First-principles data

* tetragonal BaMgGe (P4/nmm, No. 129): DFT (r2SCAN) bulk modulus 35 GPa